Simulation summary

With transition-state theory on ωB97M-V//r2SCAN+rVV10, we obtain for the reaction N-H* + Hf(NEtMe)4 → N-Hf(NEtMe)3* + HNEtMe (first ligand exchange) on α-cristobalite SiO2(101) with 4.9 NH2 per nm² (1.63 nm² cell) (remark: r2SCAN+rVV10 missed its lab check on barriers; the surface is metastable, as it has a lower form) a log10 k (s⁻¹) for barrier crossing from the adsorbed state, 100 °C of 4.6, a log10 k (s⁻¹) for barrier crossing from the adsorbed state, 200 °C of 6.3, a log10 k (s⁻¹) for barrier crossing from the adsorbed state, 300 °C of 7.3 and a log10 k (s⁻¹) for barrier crossing from the adsorbed state, 400 °C of 8.1.